We ran r2SCAN+rVV10 on Au2PSbSr2 [P-6m2, hexagonal] and found that its average volume per atom is 25.4 Å³ per atom.
When AsPd6Sn2 [P-62m, hexagonal] is calculated with DFT-r2SCAN, the calculated E_g (with SOC) is 0.00 eV.
We ran DFT-r2SCAN on Hf2In3Ir2Zr [Amm2, orthorhombic] and found that its bare Drude plasma energy is 3.38 eV, its smallest principal value of unscreened ħω_p is 2.16 eV, its lowest plasmon energy is 14.87 eV, its absorptance averaged over the solar spectrum in the opaque limit is 41 %, its visible light transmittance of a 10 nm film is 17 % and its hyperbolic bandwidth is 0.07 eV.
We ran r2SCAN+rVV10 on Ga2NaTe4Tl [I422, tetragonal] and found that its effective mass of conduction electrons within the a–b plane is 0.32 m_0 and its electron m* (∥ c) is 0.15 m_0.
We ran DFT-r2SCAN on CoGa6Ni5 [Immm, orthorhombic] and found that its first-neighbor distance r(Ni–Ga) is 2.48 Å and its first-neighbor distance r(Co–Ga) is 2.50 Å.
We ran DFT-r2SCAN on KAsClF3 [P-1] and found that its first-neighbor distance r(As–F) is 1.76 Å, its first-neighbor distance r(K–F) is 2.74 Å and its first-neighbor distance r(As–Cl) is 2.84 Å.
When Ba2BiO6Pd [C2/m, monoclinic] is calculated with DFT-r2SCAN, the energy above hull (E_hull) is 112 meV per atom, the crystal binding energy relative to isolated atoms is 4.47 eV per atom, the ρ_calc is 7.05 g/cm3 and the DFT+SOC formation energy is -1.673 eV per atom.
We ran DFT-r2SCAN on Pt2SrZn2 [I4/mmm, tetragonal] and found that its n(Pt 5d) per atom summed over filled states is 9.4, its E_F-referenced center of mass of the occupied Pt 5d partial DOS is -3.35 eV, its n(Zn 3d) per atom summed over filled states is 10 and its E_F-referenced center of mass of the occupied Zn 3d partial DOS is -7.56 eV.
When La4O19Os6 [I23, cubic] is calculated with DFT-r2SCAN, the logarithmic derivative of the magnetic moment with respect to volume is -0.42 and the B is 144 GPa.
When Pd5Cu2Ag [I4/mmm] is calculated with DFT-r2SCAN, the Fermi-level density of states is 0.62 per eV per atom.
When C3Ni3W4Y2 [C2/c, monoclinic] is calculated with DFT-r2SCAN, the Ni-projected spin moment magnitude from a calculation with spin-orbit coupling is 0.42 μ_B and the net spin moment μ_S from a spin-orbit calculation is 1.30 μB per formula unit.
We ran DFT-r2SCAN on BaSr2CaPd [P4/mmm] and found that its Ba 5d partial density of states at the Fermi level per eV per Ba atom is 0.90, its Sr 4d partial density of states at the Fermi level per eV per Sr atom is 0.56, its Ca 3d partial density of states at the Fermi level per eV per Ca atom is 0.33 and its Pd 4d partial density of states at the Fermi level per eV per Pd atom is 0.051.
When defect stannite cadmium indium telluride is calculated with r2SCAN+rVV10, the electric field gradient V_zz at Cd is 1.15 ×10²¹ V/m², the EFG asymmetry parameter η at the Cd site is 0.00, the electric field gradient V_zz at In is -0.80 ×10²¹ V/m², the EFG asymmetry parameter η at the In site is 0.00, the magnitude of the In quadrupole coupling constant is 15.0 MHz and the maximum indium nuclear quadrupole resonance (NQR) frequency is 2.50 MHz.
When Sc2HfSb3 [I4/mmm] is calculated with r2SCAN+rVV10, the Sc 3d partial density of states at the Fermi level per eV per Sc atom is 0.42, the Hf 5d partial density of states at the Fermi level per eV per Hf atom is 0.69, the Sb 5s partial density of states at the Fermi level per eV per Sb atom is 0.005 and the Sb 5p partial density of states at the Fermi level per eV per Sb atom is 0.095.
When AgPd4Pt15 [P4/mmm, tetragonal] is calculated with DFT-r2SCAN, the Pd 4d partial density of states at the Fermi level per eV per Pd atom is 1.80, the Pt 5d partial density of states at the Fermi level per eV per Pt atom is 1.55 and the Ag 4d partial density of states at the Fermi level per eV per Ag atom is 0.17.
We ran r2SCAN+rVV10 shifted to the HSE06 gap on Cd2Hg2MgTe5 [I-4m2, tetragonal] and found that its ordinary refractive index at 589 nm is 3.15 and its n (E ∥ c, λ = 589 nm) is 3.11.